First-principles data

GaInAsSb [P-4m2] | r²SCAN | a: 4.322 Å | c-axis length: 12.30 Å